Crystal & Symmetry & Case & Functional & Remark & Result \\
\hline
Si2.25Fe0.75N4 & P6_3/m, hexagonal & random alloy & r²SCAN & - & mean Si–N NN distance 1.74 Å; mean Fe–N NN distance 1.85 Å \\
GeSeTe (Te fraction 0.375) & Pnma, orthorhombic & random alloy & r2SCAN+rVV10 & The semilocal gap was 0.10 eV narrower at other k-points than at the end members' valleys, so the gap is too wide by about that & mean Ge–Se NN distance 2.57 Å; mean Ge–Te NN distance 2.75 Å \\
Ga0.65Sc0.35TaO4 & P2/c, monoclinic & random alloy & r²SCAN & - & mean Ga–O NN distance 2.00 Å; mean Sc–O NN distance 2.10 Å \\
Pb0.5Ti0.5O2 & P4_2/mnm, tetragonal & random alloy & r²SCAN & - & mean Pb–O NN distance 2.16 Å; mean Ti–O NN distance 2.00 Å \\
InV0.25P0.75O4 & Cmcm, orthorhombic & random alloy & r²SCAN & - & mean V–O NN distance 1.71 Å; mean P–O NN distance 1.54 Å \\
Mn0.233Ga0.767Ni & Pm-3m, cubic & random alloy & r²SCAN & - & mean Mn–Ni NN distance 2.54 Å; mean Ga–Ni NN distance 2.49 Å \\
Ca0.6Sr0.4Ni4O8 & R-3m, rhombohedral & random alloy & r2SCAN+U & - & mean Ca–O NN distance 2.39 Å; mean Sr–O NN distance 2.48 Å \\
SnSeTe (Te fraction 0.25) & Pnma, orthorhombic & random alloy & r2SCAN+rVV10 & - & mean Sn–Se NN distance 2.77 Å; mean Sn–Te NN distance 2.95 Å \\
LaAuGe0.75Sn0.25 & P63mc & random alloy & r²SCAN & - & mean Au–Ge NN distance 2.62 Å; mean Au–Sn NN distance 2.74 Å \\
(Y0.896Lu0.104)2O3 & Ia-3, cubic & random alloy & r²SCAN & - & mean Y–O NN distance 2.28 Å; mean Lu–O NN distance 2.25 Å \\
NbV0.5P0.5O5 & Pnma, orthorhombic & random alloy & r²SCAN & - & mean V–O NN distance 1.70 Å; mean P–O NN distance 1.53 Å \\
GdTi0.75Ga0.25O3 & Pnma & random alloy & r2SCAN+U & - & mean Ti–O NN distance 2.05 Å; mean Ga–O NN distance 2.00 Å \\
ScLuO3 & Ia-3 & random alloy & r²SCAN & - & mean Sc–O NN distance 2.14 Å; mean Lu–O NN distance 2.21 Å \\
Cd0.625Zn0.375GeP2 & I-42d, tetragonal & random alloy & r²SCAN & - & mean Cd–P NN distance 2.54 Å; mean Zn–P NN distance 2.40 Å \\
Sn0.889Hf0.111Se2 & P-3m1 & random alloy & r2SCAN+rVV10 & - & mean Sn–Se NN distance 2.71 Å; mean Hf–Se NN distance 2.69 Å \\
Pb0.875Cr0.125S & Fm-3m, cubic & random alloy & r2SCAN+rVV10 & - & mean Pb–S NN distance 2.97 Å; mean Cr–S NN distance 2.70 Å \\